DFT results

pristine RuO2(110), ordered monolayer of the carboxylic acid C5H10O2 (R-COOH → RCOO* + H*, R = butyl, H* on a surface anion), molecular coverage 3.4 nm⁻², 2 per periodic cell by rev-vdW-DF2 (remark: this kind of calculation missed its lab check; r2SCAN+rVV10's magnetism here may be an artefact; such tilts were far too large; without spin, though the layer may be magnetic) => avg. tail tilt vs. surface normal 75 degrees